Relaxed structures from a DFT study of P on S's site in free-standing monolayer MoS2 (2H) under 4% biaxial tension

They can include metastable forms and reference structures, such as a clean host or a free molecule. Learned potentials proposed many of the starting structures, and made any amorphous part.

A slab (Mo36PS71, charge -1), relaxed in HSE06:
108
Lattice="19.6581 0 0 -9.829 17.0244 0 0 0 19" pbc="T T F"
S 0.001 1.891 7.958
S 3.285 1.876 7.969
S 6.555 1.887 7.978
S 9.829 1.889 7.98
S 13.104 1.887 7.976
S 16.374 1.876 7.967
S -1.629 4.744 7.967
S 1.629 4.744 7.968
S 4.911 4.726 7.975
S 8.19 4.727 7.979
S 11.468 4.727 7.978
S 14.747 4.727 7.974
S -3.274 7.571 7.976
S 0 7.574 7.977
S 3.274 7.57 7.977
S 6.55 7.567 7.978
S 9.829 7.567 7.979
S 13.108 7.567 7.978
S -4.912 10.405 7.98
S -1.637 10.407 7.98
S 1.637 10.407 7.98
S 4.912 10.405 7.979
S 8.19 10.406 7.978
S 11.469 10.406 7.979
S -6.547 13.242 7.978
S -3.273 13.241 7.981
S 0 13.241 7.981
S 3.273 13.241 7.979
S 6.548 13.242 7.976
S 9.829 13.246 7.974
S -8.173 16.079 7.968
S -4.908 16.075 7.979
S -1.636 16.076 7.981
S 1.636 16.076 7.98
S 4.908 16.075 7.977
S 8.173 16.079 7.967
Mo 0 0.004 9.464
Mo -1.634 2.835 9.463
Mo 1.635 2.835 9.464
Mo 4.914 2.834 9.481
Mo 8.191 2.835 9.488
Mo 11.468 2.835 9.487
Mo 14.745 2.834 9.479
Mo -3.273 5.676 9.479
Mo 0 5.684 9.485
Mo 3.273 5.676 9.48
Mo 6.55 5.673 9.485
Mo 9.829 5.674 9.487
Mo 13.108 5.673 9.484
Mo -4.912 8.513 9.487
Mo -1.637 8.516 9.488
Mo 1.637 8.516 9.488
Mo 4.912 8.513 9.487
Mo 8.19 8.513 9.487
Mo 11.468 8.513 9.487
Mo -6.55 11.351 9.488
Mo -3.275 11.351 9.49
Mo 0 11.351 9.49
Mo 3.275 11.351 9.489
Mo 6.55 11.351 9.487
Mo 9.829 11.353 9.485
Mo -8.188 14.189 9.48
Mo -4.91 14.186 9.489
Mo -1.636 14.186 9.491
Mo 1.637 14.186 9.49
Mo 4.91 14.186 9.487
Mo 8.188 14.189 9.48
Mo -6.545 17.02 9.486
Mo -3.273 17.021 9.489
Mo 0 17.023 9.49
Mo 3.274 17.021 9.487
Mo 6.545 17.02 9.484
P 0 1.891 11.042
S 3.263 1.892 10.989
S 6.549 1.891 10.996
S 9.83 1.891 10.997
S 13.111 1.89 10.994
S 16.396 1.892 10.987
S -1.632 4.717 10.988
S 1.631 4.717 10.988
S 4.907 4.724 10.989
S 8.189 4.728 10.995
S 11.47 4.728 10.994
S 14.752 4.724 10.988
S -3.273 7.563 10.995
S 0 7.569 10.997
S 3.273 7.563 10.995
S 6.55 7.565 10.995
S 9.829 7.567 10.995
S 13.108 7.565 10.994
S -4.914 10.404 10.998
S -1.637 10.405 10.999
S 1.638 10.405 10.999
S 4.914 10.404 10.997
S 8.191 10.407 10.994
S 11.467 10.407 10.995
S -6.554 13.246 10.996
S -3.275 13.241 11
S 0.001 13.241 11
S 3.275 13.241 10.998
S 6.554 13.246 10.994
S 9.829 13.251 10.989
S -8.198 16.091 10.989
S -4.912 16.078 10.998
S -1.637 16.078 11
S 1.638 16.078 10.999
S 4.912 16.077 10.997
S 8.197 16.091 10.988

A slab (Mo36PS71, charge -2, net moment 1 μB), relaxed in r2SCAN+rVV10:
108
Lattice="19.7951 0 0 -9.8976 17.1431 0 0 0 19" pbc="T T F"
S 0.001 1.905 7.953
S 3.305 1.891 7.962
S 6.601 1.9 7.968
S 9.9 1.902 7.969
S 13.196 1.9 7.966
S 16.493 1.89 7.96
S -1.639 4.774 7.96
S 1.641 4.772 7.962
S 4.946 4.76 7.964
S 8.247 4.76 7.969
S 11.55 4.759 7.968
S 14.853 4.759 7.964
S -3.295 7.621 7.967
S 0.002 7.626 7.968
S 3.296 7.622 7.967
S 6.596 7.618 7.969
S 9.899 7.62 7.968
S 13.2 7.62 7.968
S -4.945 10.478 7.97
S -1.648 10.479 7.97
S 1.649 10.478 7.971
S 4.948 10.479 7.969
S 8.247 10.48 7.968
S 11.55 10.478 7.968
S -6.594 13.336 7.968
S -3.296 13.332 7.971
S 0.002 13.334 7.971
S 3.297 13.334 7.97
S 6.595 13.334 7.966
S 9.899 13.34 7.965
S -8.232 16.193 7.961
S -4.942 16.188 7.969
S -1.648 16.189 7.971
S 1.649 16.188 7.97
S 4.945 16.188 7.968
S 8.235 16.194 7.961
Mo 0.002 0.008 9.467
Mo -1.641 2.854 9.466
Mo 1.642 2.852 9.467
Mo 4.948 2.854 9.477
Mo 8.249 2.854 9.483
Mo 11.55 2.854 9.483
Mo 14.849 2.851 9.476
Mo -3.292 5.714 9.476
Mo -0.001 5.723 9.483
Mo 3.297 5.714 9.477
Mo 6.595 5.712 9.481
Mo 9.899 5.713 9.482
Mo 13.202 5.713 9.48
Mo -4.945 8.571 9.483
Mo -1.646 8.575 9.484
Mo 1.649 8.574 9.484
Mo 4.947 8.573 9.483
Mo 8.248 8.572 9.482
Mo 11.55 8.572 9.482
Mo -6.596 11.431 9.483
Mo -3.297 11.43 9.486
Mo 0.001 11.43 9.486
Mo 3.299 11.43 9.485
Mo 6.598 11.432 9.483
Mo 9.9 11.434 9.48
Mo -8.245 14.291 9.477
Mo -4.944 14.286 9.485
Mo -1.648 14.285 9.487
Mo 1.65 14.285 9.486
Mo 4.947 14.285 9.484
Mo 8.245 14.29 9.476
Mo -6.591 17.138 9.484
Mo -3.297 17.14 9.485
Mo 0.001 17.141 9.485
Mo 3.298 17.141 9.484
Mo 6.594 17.14 9.483
P 0.001 1.905 11.047
S 3.288 1.905 10.993
S 6.595 1.903 10.997
S 9.9 1.904 10.999
S 13.202 1.904 10.997
S 16.509 1.904 10.993
S -1.643 4.753 10.994
S 1.644 4.752 10.993
S 4.943 4.758 10.992
S 8.246 4.761 10.996
S 11.551 4.76 10.995
S 14.856 4.757 10.99
S -3.295 7.615 10.996
S 0.001 7.623 11.001
S 3.297 7.616 10.997
S 6.597 7.617 10.995
S 9.899 7.62 10.996
S 13.199 7.618 10.996
S -4.947 10.477 10.998
S -1.649 10.478 11.001
S 1.65 10.476 11
S 4.95 10.478 10.998
S 8.249 10.48 10.995
S 11.548 10.479 10.996
S -6.599 13.339 10.997
S -3.297 13.332 11.001
S 0.002 13.334 11.002
S 3.299 13.334 11.001
S 6.601 13.337 10.997
S 9.899 13.344 10.991
S -8.252 16.201 10.995
S -4.944 16.189 11.002
S -1.649 16.19 11.001
S 1.65 16.189 11.001
S 4.948 16.19 11
S 8.254 16.202 10.994

A slab (Mo36PS71, net moment 1 μB), relaxed in HSE06:
108
Lattice="19.6581 0 0 -9.829 17.0244 0 0 0 19" pbc="T T F"
S 0 1.891 7.999
S 3.293 1.875 7.993
S 6.561 1.887 7.989
S 9.829 1.889 7.988
S 13.098 1.887 7.989
S 16.365 1.875 7.994
S 4.913 4.728 7.989
S 8.191 4.729 7.986
S 11.467 4.729 7.987
S 14.745 4.728 7.99
S -1.632 4.752 7.993
S 1.633 4.752 7.993
S -3.276 7.575 7.989
S 0 7.578 7.994
S 3.276 7.575 7.989
S 6.553 7.567 7.986
S 9.829 7.566 7.986
S 13.106 7.567 7.987
S -4.913 10.404 7.988
S -1.637 10.409 7.989
S 1.638 10.409 7.989
S 4.913 10.405 7.988
S 8.191 10.403 7.987
S 11.468 10.403 7.987
S -6.545 13.236 7.989
S -3.271 13.239 7.989
S 0 13.241 7.989
S 3.272 13.239 7.989
S 6.545 13.236 7.989
S 9.829 13.243 7.989
S -8.168 16.072 7.993
S -4.904 16.072 7.993
S -1.634 16.075 7.989
S 1.635 16.075 7.989
S 4.904 16.072 7.994
S 8.168 16.072 7.993
Mo 4.925 2.832 9.496
Mo 8.195 2.837 9.497
Mo 11.464 2.837 9.498
Mo 14.734 2.832 9.497
Mo 1.662 2.851 9.501
Mo 17.996 2.851 9.501
Mo -3.276 5.686 9.497
Mo 0 5.695 9.509
Mo 3.277 5.686 9.497
Mo 6.553 5.675 9.496
Mo 9.829 5.675 9.496
Mo 13.105 5.675 9.496
Mo -4.916 8.515 9.498
Mo -1.639 8.522 9.501
Mo 1.639 8.522 9.501
Mo 4.916 8.515 9.497
Mo 8.191 8.512 9.496
Mo 11.467 8.512 9.496
Mo -6.55 11.347 9.497
Mo 6.551 11.347 9.497
Mo 9.829 11.349 9.496
Mo -3.275 11.35 9.5
Mo 0 11.352 9.5
Mo 3.275 11.35 9.5
Mo -8.181 14.181 9.497
Mo -4.906 14.181 9.5
Mo -1.635 14.185 9.5
Mo 1.636 14.185 9.5
Mo 4.907 14.181 9.501
Mo 8.181 14.181 9.497
Mo -6.535 17.014 9.508
Mo -3.267 17.02 9.5
Mo 0 17.022 9.5
Mo 3.268 17.02 9.501
Mo 6.535 17.014 9.509
Mo 9.829 16.996 9.501
P 0 1.891 10.937
S 3.298 1.885 11.01
S 6.562 1.889 11.008
S 9.829 1.892 11.009
S 13.097 1.89 11.009
S 16.36 1.885 11.011
S 4.916 4.73 11.004
S 8.192 4.73 11.006
S 11.466 4.73 11.006
S 14.742 4.73 11.005
S -1.643 4.751 11.011
S 1.644 4.751 11.011
S -3.279 7.575 11.008
S 0 7.586 11.014
S 3.279 7.575 11.008
S 6.554 7.566 11.006
S 9.829 7.566 11.005
S 13.104 7.566 11.006
S -4.915 10.404 11.009
S -1.638 10.409 11.011
S 1.639 10.409 11.011
S 4.915 10.403 11.009
S 8.192 10.402 11.006
S 11.467 10.402 11.006
S -6.546 13.234 11.008
S -3.271 13.238 11.011
S 0 13.241 11.011
S 3.272 13.238 11.012
S 6.547 13.234 11.008
S 9.829 13.239 11.004
S -8.174 16.063 11.01
S -4.898 16.069 11.013
S -1.633 16.076 11.011
S 1.633 16.076 11.012
S 4.898 16.069 11.014
S 8.175 16.063 11.011

A slab (Mo36PS71, charge -1), relaxed in HSE06:
108
Lattice="19.6581 0 0 -9.829 17.0244 0 0 0 19" pbc="T T F"
S 0.001 1.891 7.958
S 3.286 1.875 7.969
S 6.556 1.886 7.978
S 9.83 1.888 7.981
S 13.103 1.886 7.978
S 16.373 1.876 7.969
S -1.629 4.744 7.969
S 1.629 4.744 7.969
S 4.912 4.727 7.975
S 8.191 4.726 7.979
S 11.468 4.726 7.979
S 14.747 4.727 7.975
S -3.273 7.571 7.978
S 0 7.574 7.979
S 3.274 7.571 7.978
S 6.551 7.567 7.979
S 9.829 7.566 7.979
S 13.108 7.567 7.979
S -4.911 10.405 7.981
S -1.636 10.407 7.982
S 1.637 10.407 7.982
S 4.912 10.405 7.981
S 8.189 10.405 7.979
S 11.469 10.405 7.979
S -6.547 13.241 7.978
S -3.272 13.24 7.982
S 0 13.241 7.983
S 3.273 13.24 7.982
S 6.548 13.241 7.978
S 9.829 13.244 7.975
S -8.172 16.079 7.969
S -4.907 16.074 7.979
S -1.635 16.075 7.982
S 1.636 16.075 7.982
S 4.908 16.074 7.979
S 8.173 16.079 7.969
Mo 0 0.004 9.464
Mo -1.634 2.835 9.464
Mo 1.635 2.835 9.464
Mo 4.915 2.834 9.481
Mo 8.191 2.834 9.489
Mo 11.468 2.834 9.489
Mo 14.744 2.834 9.481
Mo -3.273 5.676 9.481
Mo 0 5.684 9.486
Mo 3.274 5.676 9.481
Mo 6.55 5.673 9.486
Mo 9.829 5.673 9.488
Mo 13.108 5.673 9.486
Mo -4.912 8.513 9.489
Mo -1.636 8.516 9.49
Mo 1.637 8.516 9.49
Mo 4.912 8.513 9.489
Mo 8.19 8.512 9.488
Mo 11.469 8.513 9.488
Mo -6.55 11.351 9.489
Mo -3.274 11.35 9.492
Mo 0 11.351 9.493
Mo 3.275 11.35 9.492
Mo 6.551 11.351 9.489
Mo 9.829 11.352 9.486
Mo -8.187 14.188 9.481
Mo -4.91 14.186 9.49
Mo -1.636 14.186 9.493
Mo 1.637 14.186 9.493
Mo 4.91 14.186 9.49
Mo 8.188 14.188 9.481
Mo -6.544 17.019 9.486
Mo -3.273 17.021 9.49
Mo 0 17.022 9.492
Mo 3.274 17.021 9.49
Mo 6.545 17.019 9.486
P 0.001 1.891 11.042
S 3.263 1.891 10.989
S 6.549 1.89 10.996
S 9.83 1.891 10.999
S 13.11 1.89 10.996
S 16.396 1.892 10.989
S -1.631 4.717 10.989
S 1.632 4.717 10.989
S 4.907 4.724 10.99
S 8.189 4.728 10.996
S 11.47 4.728 10.996
S 14.752 4.724 10.99
S -3.273 7.563 10.996
S 0 7.569 10.999
S 3.274 7.563 10.996
S 6.551 7.564 10.996
S 9.829 7.566 10.996
S 13.108 7.564 10.996
S -4.913 10.404 10.999
S -1.637 10.405 11.001
S 1.638 10.405 11.001
S 4.914 10.404 10.999
S 8.192 10.406 10.996
S 11.467 10.406 10.996
S -6.553 13.245 10.996
S -3.275 13.241 11.001
S 0 13.241 11.003
S 3.276 13.241 11.001
S 6.554 13.245 10.996
S 9.829 13.25 10.99
S -8.197 16.09 10.989
S -4.911 16.077 10.999
S -1.637 16.077 11.001
S 1.638 16.077 11.001
S 4.912 16.077 10.999
S 8.198 16.09 10.989

A slab (Mo36PS71, charge +1), relaxed in rev-vdW-DF2:
108
Lattice="19.7809 0 0 -9.8905 17.1308 0 0 0 19" pbc="T T F"
S 0 1.904 7.971
S 3.307 1.888 7.978
S 6.601 1.898 7.973
S 9.891 1.9 7.971
S 13.181 1.898 7.975
S 16.474 1.887 7.981
S -1.639 4.775 7.981
S 1.64 4.776 7.98
S 4.944 4.758 7.972
S 8.243 4.758 7.97
S 11.539 4.758 7.971
S 14.837 4.757 7.974
S -3.295 7.622 7.975
S 0 7.626 7.978
S 3.296 7.623 7.974
S 6.593 7.615 7.97
S 9.891 7.613 7.97
S 13.188 7.614 7.971
S -4.942 10.47 7.971
S -1.646 10.474 7.972
S 1.647 10.475 7.972
S 4.943 10.47 7.971
S 8.241 10.468 7.97
S 11.54 10.468 7.97
S -6.585 13.32 7.973
S -3.29 13.321 7.971
S 0.001 13.323 7.972
S 3.291 13.322 7.972
S 6.585 13.321 7.974
S 9.89 13.325 7.972
S -8.223 16.178 7.978
S -4.934 16.172 7.975
S -1.643 16.174 7.971
S 1.645 16.174 7.972
S 4.934 16.172 7.978
S 8.223 16.178 7.98
Mo 4.952 2.849 9.494
Mo 14.83 2.849 9.496
Mo 1.653 2.858 9.498
Mo 8.246 2.853 9.497
Mo 11.536 2.853 9.498
Mo 18.129 2.857 9.499
Mo -3.295 5.718 9.496
Mo 0.001 5.731 9.509
Mo 3.295 5.719 9.495
Mo 6.593 5.709 9.495
Mo 9.891 5.71 9.497
Mo 13.189 5.709 9.497
Mo -4.945 8.569 9.498
Mo -1.648 8.576 9.501
Mo 1.649 8.576 9.501
Mo 4.946 8.569 9.497
Mo 8.242 8.565 9.496
Mo 11.539 8.565 9.496
Mo -6.59 11.418 9.496
Mo -3.294 11.422 9.499
Mo 0 11.424 9.5
Mo 3.294 11.422 9.5
Mo 6.591 11.418 9.497
Mo 9.891 11.422 9.495
Mo -8.233 14.273 9.493
Mo -4.936 14.27 9.499
Mo -1.645 14.273 9.499
Mo 1.645 14.273 9.5
Mo 4.936 14.27 9.501
Mo 8.234 14.273 9.495
Mo -6.575 17.12 9.506
Mo -3.287 17.125 9.499
Mo 0 17.127 9.499
Mo 3.288 17.125 9.501
Mo 6.576 17.12 9.509
Mo 9.891 17.126 9.498
P 0.001 1.903 11.02
S 3.308 1.898 11.021
S 6.601 1.9 11.021
S 9.89 1.902 11.025
S 13.18 1.901 11.024
S 16.474 1.898 11.023
S -1.648 4.77 11.023
S 1.65 4.77 11.022
S 4.944 4.757 11.018
S 8.242 4.758 11.022
S 11.539 4.759 11.023
S 14.837 4.758 11.02
S -3.298 7.621 11.024
S 0 7.634 11.03
S 3.299 7.621 11.023
S 6.594 7.613 11.023
S 9.891 7.614 11.022
S 13.187 7.614 11.023
S -4.944 10.47 11.025
S -1.648 10.476 11.028
S 1.649 10.476 11.029
S 4.945 10.469 11.026
S 8.243 10.469 11.022
S 11.539 10.469 11.022
S -6.587 13.319 11.021
S -3.291 13.321 11.027
S 0 13.324 11.028
S 3.291 13.32 11.029
S 6.589 13.319 11.023
S 9.891 13.325 11.018
S -8.232 16.172 11.021
S -4.927 16.168 11.027
S -1.642 16.175 11.027
S 1.642 16.175 11.028
S 4.928 16.168 11.03
S 8.233 16.172 11.022

A slab (Mo36PS71, net moment 1 μB), relaxed in rev-vdW-DF2:
108
Lattice="19.7809 0 0 -9.8905 17.1308 0 0 0 19" pbc="T T F"
S -0.001 1.903 7.968
S 3.306 1.888 7.972
S 6.599 1.897 7.971
S 9.891 1.899 7.969
S 13.182 1.897 7.971
S 16.475 1.888 7.973
S -1.64 4.774 7.974
S 1.639 4.774 7.974
S 4.943 4.757 7.97
S 8.242 4.756 7.969
S 11.539 4.757 7.969
S 14.837 4.758 7.97
S -3.294 7.621 7.971
S 0 7.624 7.973
S 3.294 7.621 7.971
S 6.591 7.615 7.969
S 9.89 7.614 7.97
S 13.189 7.615 7.969
S -4.942 10.471 7.969
S -1.647 10.475 7.969
S 1.646 10.475 7.969
S 4.941 10.471 7.969
S 8.24 10.47 7.969
S 11.54 10.47 7.969
S -6.585 13.322 7.971
S -3.291 13.322 7.969
S 0 13.324 7.969
S 3.29 13.322 7.969
S 6.585 13.322 7.971
S 9.89 13.326 7.97
S -8.225 16.178 7.972
S -4.936 16.174 7.972
S -1.645 16.174 7.969
S 1.644 16.174 7.969
S 4.935 16.173 7.973
S 8.223 16.178 7.973
Mo 4.95 2.849 9.493
Mo 14.831 2.85 9.494
Mo 1.651 2.857 9.492
Mo 8.245 2.852 9.497
Mo 11.536 2.852 9.496
Mo 18.129 2.857 9.493
Mo -3.295 5.717 9.494
Mo 0 5.728 9.505
Mo 3.294 5.716 9.494
Mo 6.592 5.709 9.495
Mo 9.89 5.709 9.496
Mo 13.188 5.71 9.495
Mo -4.944 8.569 9.497
Mo -1.648 8.575 9.499
Mo 1.647 8.576 9.499
Mo 4.943 8.569 9.497
Mo 8.241 8.566 9.496
Mo 11.54 8.566 9.496
Mo -6.59 11.42 9.497
Mo -3.294 11.422 9.498
Mo 0 11.425 9.499
Mo 3.293 11.422 9.498
Mo 6.589 11.419 9.497
Mo 9.89 11.422 9.495
Mo -8.235 14.274 9.493
Mo -4.936 14.271 9.498
Mo -1.645 14.273 9.499
Mo 1.644 14.273 9.499
Mo 4.936 14.271 9.499
Mo 8.234 14.274 9.494
Mo -6.579 17.122 9.504
Mo -3.289 17.125 9.498
Mo 0 17.127 9.498
Mo 3.288 17.125 9.499
Mo 6.577 17.122 9.505
Mo 9.89 17.126 9.491
P -0.002 1.903 11.032
S 3.301 1.899 11.022
S 6.597 1.9 11.023
S 9.891 1.901 11.026
S 13.184 1.9 11.023
S 16.48 1.899 11.023
S -1.647 4.764 11.023
S 1.646 4.764 11.023
S 4.942 4.756 11.019
S 8.241 4.758 11.023
S 11.539 4.758 11.023
S 14.838 4.757 11.019
S -3.296 7.618 11.023
S 0 7.63 11.029
S 3.296 7.618 11.023
S 6.592 7.613 11.023
S 9.89 7.614 11.022
S 13.188 7.614 11.023
S -4.943 10.47 11.026
S -1.648 10.475 11.028
S 1.648 10.475 11.028
S 4.943 10.47 11.026
S 8.241 10.47 11.023
S 11.539 10.471 11.023
S -6.589 13.323 11.023
S -3.292 13.321 11.028
S 0 13.324 11.029
S 3.291 13.321 11.028
S 6.588 13.322 11.023
S 9.89 13.328 11.019
S -8.237 16.178 11.021
S -4.932 16.171 11.028
S -1.644 16.176 11.028
S 1.643 16.175 11.028
S 4.93 16.171 11.029
S 8.236 16.178 11.023

A slab (Mo36PS71, charge -1), relaxed in rev-vdW-DF2:
108
Lattice="19.7809 0 0 -9.8905 17.1308 0 0 0 19" pbc="T T F"
S 0.002 1.903 7.938
S 3.305 1.889 7.95
S 16.478 1.889 7.944
S -1.639 4.773 7.945
S 1.639 4.771 7.948
S 14.839 4.757 7.949
S 8.227 16.181 7.946
S 6.596 1.897 7.957
S 9.89 1.899 7.958
S 13.185 1.898 7.952
S 4.941 4.755 7.953
S 8.24 4.755 7.957
S 11.539 4.756 7.955
S -3.294 7.62 7.953
S 0 7.623 7.954
S 3.293 7.618 7.954
S 6.591 7.614 7.956
S 9.89 7.614 7.956
S 13.19 7.615 7.955
S -4.942 10.472 7.958
S -1.647 10.473 7.958
S 1.646 10.473 7.957
S 4.942 10.47 7.956
S 8.241 10.471 7.956
S 11.541 10.472 7.957
S -6.587 13.325 7.957
S -3.293 13.324 7.96
S -0.001 13.324 7.959
S 3.292 13.323 7.956
S 6.588 13.324 7.952
S 9.892 13.33 7.952
S -8.225 16.181 7.95
S -4.938 16.175 7.959
S -1.647 16.176 7.96
S 1.645 16.175 7.956
S 4.938 16.174 7.952
Mo 0 0.007 9.464
Mo -1.644 2.853 9.461
Mo 1.643 2.852 9.465
Mo 4.945 2.85 9.48
Mo 8.242 2.851 9.486
Mo 11.54 2.851 9.483
Mo 14.836 2.85 9.473
Mo -3.293 5.713 9.474
Mo -0.001 5.721 9.482
Mo 3.292 5.712 9.477
Mo 6.59 5.708 9.482
Mo 9.89 5.709 9.483
Mo 13.19 5.709 9.48
Mo -4.942 8.567 9.483
Mo -1.647 8.571 9.484
Mo 1.646 8.571 9.484
Mo 4.942 8.567 9.484
Mo 8.241 8.566 9.483
Mo 11.54 8.567 9.483
Mo -6.59 11.423 9.486
Mo -3.294 11.422 9.488
Mo 0 11.423 9.487
Mo 3.294 11.422 9.485
Mo 6.59 11.423 9.483
Mo 9.89 11.425 9.482
Mo -8.238 14.279 9.479
Mo -4.94 14.275 9.489
Mo -1.646 14.274 9.489
Mo 1.646 14.274 9.486
Mo 4.94 14.274 9.482
Mo 8.238 14.279 9.475
Mo -6.584 17.127 9.487
Mo -3.293 17.127 9.488
Mo 0 17.127 9.487
Mo 3.293 17.126 9.482
Mo 6.585 17.126 9.479
S 3.284 1.904 11.008
S 6.59 1.902 11.014
S 9.892 1.902 11.013
S 13.193 1.901 11.008
S 16.497 1.903 11.001
S -1.643 4.749 11.003
S 1.64 4.749 11.005
S 4.936 4.755 11.006
S 8.24 4.758 11.011
S 11.542 4.757 11.009
S 14.844 4.753 11.002
S -3.293 7.611 11.009
S 0 7.619 11.013
S 3.292 7.612 11.01
S 6.591 7.613 11.01
S 9.89 7.614 11.01
S 13.19 7.612 11.009
S -4.944 10.469 11.014
S -1.647 10.47 11.015
S 1.648 10.471 11.014
S 4.944 10.47 11.012
S 8.241 10.473 11.009
S 11.538 10.472 11.01
S -6.594 13.329 11.013
S -3.294 13.323 11.018
S 0.001 13.323 11.017
S 3.296 13.324 11.013
S 6.593 13.329 11.008
S 9.889 13.335 11.005
S -8.249 16.192 11.006
S -4.942 16.177 11.018
S -1.646 16.177 11.017
S 1.649 16.177 11.014
S 4.942 16.177 11.01
S 8.246 16.192 11.003
P -0.002 1.904 11.062
